Bi2Sb6Te9S3 (Pm) was studied in PBEsol (remark: doubtful: the cell and its end members may not have kept one structure), where its E_mix (ref. BiSb3S6 and BiSb3Te6, both P21/m) equals 15.96 meV atom⁻¹.